DFT results

NaO (P-62m), (11-20) in-plane biaxial strain of -2.4%
functional: mBJ
calculated band gap: 5.21 eV